Tl2Ag2CdF6 [C2/m]
functional: r2SCAN shifted to the HSE06 gap
refractive index at 589 nm (along b): 1.86
refractive index at 589 nm (at 43° from c): 1.89
refractive index at 589 nm (at 10° from a): 2.01

Mo4Nd2TlLiO16 [C2/c]
functional: r2SCAN shifted to the HSE06 gap
refractive index at 589 nm (at 30° from c): 2.17
refractive index at 589 nm (along b): 2.19
refractive index at 589 nm (at 33° from a): 2.21

V2KIO8 [C2/m]
functional: r2SCAN shifted to the HSE06 gap
refractive index at 589 nm (at 39° from a): 2.21
refractive index at 589 nm (at 36° from c): 2.33
refractive index at 589 nm (along b): 2.42

YPbLiS3 [C2/m]
functional: r2SCAN shifted to the HSE06 gap
refractive index at 589 nm (at 3° from c): 2.74
refractive index at 589 nm (along b): 2.94
refractive index at 589 nm (nearly perpendicular to the bc plane): 2.96

Sr2Cu2FeAlO7 [Ima2]
functional: r2SCAN+U shifted to the HSE06 gap
refractive index at 589 nm (along a): 1.94
refractive index at 589 nm (along b): 2.27
refractive index at 589 nm (along c): 2.27

Sr2NF [R-3m]
functional: r2SCAN shifted to the HSE06 gap
refractive index at 589 nm (across c): 2.20
refractive index at 589 nm (along c): 2.19

Co3MgP8O24 [C2]
functional: r2SCAN+U shifted to the HSE06 gap
refractive index at 589 nm (nearly perpendicular to the bc plane): 1.62
refractive index at 589 nm (along b): 1.63
refractive index at 589 nm (at 9° from c): 1.65

HfCaNa2Se4 [P2/m]
functional: r2SCAN shifted to the HSE06 gap
refractive index at 589 nm (at 41° from c): 2.49
refractive index at 589 nm (along b): 2.76
refractive index at 589 nm (at 23° from a): 2.77

AuAlTe2 [Pccm]
functional: r2SCAN+rVV10 shifted to the HSE06 gap
refractive index at 589 nm (along a): 2.90
refractive index at 589 nm (along b): 3.31
refractive index at 589 nm (along c): 3.35

BaCaPb [Pnma]
functional: r2SCAN shifted to the HSE06 gap
refractive index at 589 nm (along a): 3.44
refractive index at 589 nm (along b): 3.64
refractive index at 589 nm (along c): 4.22

C12H11ClO [Cc]
functional: r2SCAN+rVV10 shifted to the HSE06 gap
refractive index at 589 nm (along c): 1.58
refractive index at 589 nm (perpendicular to the bc plane): 2.19
refractive index at 589 nm (along b): 2.23

C12H12N2 [P-1]
functional: r2SCAN+rVV10 shifted to the HSE06 gap
refractive index at 589 nm (nearly perpendicular to the ac plane): 1.66
refractive index at 589 nm (at 30° from a): 1.81
refractive index at 589 nm (at 30° from c): 2.04

AlAuS2 [Ibam]
functional: r2SCAN+rVV10 shifted to the HSE06 gap
refractive index at 589 nm (along a): 2.69
refractive index at 589 nm (along b): 2.45
refractive index at 589 nm (along c): 3.00

Fr2SiB4O9 [C2]
functional: r2SCAN shifted to the HSE06 gap
refractive index at 589 nm (at 55° from a): 1.61
refractive index at 589 nm (along b): 1.61
refractive index at 589 nm (at 12° from c): 1.63

RbTl2HCl4 [Fmm2]
functional: r2SCAN+rVV10 shifted to the HSE06 gap
refractive index at 589 nm (along a): 1.97
refractive index at 589 nm (along b): 1.77
refractive index at 589 nm (along c): 1.89

V(BF4)F [C2/c]
functional: r2SCAN+U shifted to the HSE06 gap
refractive index at 589 nm (perpendicular to the bc plane): 1.38
refractive index at 589 nm (along b): 1.39
refractive index at 589 nm (along c): 1.42

C17H15NS [P21]
functional: r2SCAN+rVV10 shifted to the HSE06 gap
refractive index at 589 nm (along b): 1.68
refractive index at 589 nm (at 3° from a): 1.97
refractive index at 589 nm (nearly perpendicular to the ab plane): 2.28

Ni7Ba6F26 [Immm]
functional: r2SCAN+U shifted to the HSE06 gap
refractive index at 589 nm (along a): 1.58
refractive index at 589 nm (along b): 1.57
refractive index at 589 nm (along c): 1.57

LaNaKCl5 [C2/c]
functional: r2SCAN+rVV10 shifted to the HSE06 gap
refractive index at 589 nm (along c): 1.61
refractive index at 589 nm (along b): 1.64
refractive index at 589 nm (perpendicular to the bc plane): 1.64

C13H14OS [P-1]
functional: r2SCAN+rVV10 shifted to the HSE06 gap
refractive index at 589 nm (at 24° from a): 1.60
refractive index at 589 nm (at 48° from b): 2.07
refractive index at 589 nm (at 42° from b): 2.27

ordered K2Sn0.5Si0.5Se3 [P1]
functional: r2SCAN+rVV10 shifted to the HSE06 gap
refractive index at 589 nm (at 17° from a): 2.13
refractive index at 589 nm (at 37° from c): 2.27
refractive index at 589 nm (at 35° from b): 2.28

Ga2Fr2As2O [C2/m]
functional: r2SCAN+rVV10 shifted to the HSE06 gap
refractive index at 589 nm (at 21° from a): 2.57
refractive index at 589 nm (at 11° from c): 2.93
refractive index at 589 nm (along b): 3.41

ZnKSb [P63/mmc]
functional: r2SCAN+rVV10 shifted to the HSE06 gap
refractive index at 589 nm (across c): 3.64
refractive index at 589 nm (along c): 2.59

Au2CeRb2Se4 [C2/m]
functional: r2SCAN+rVV10 shifted to the HSE06 gap
refractive index at 589 nm (nearly perpendicular to the ab plane): 2.75
refractive index at 589 nm (along b): 3.19
refractive index at 589 nm (at 3° from a): 3.45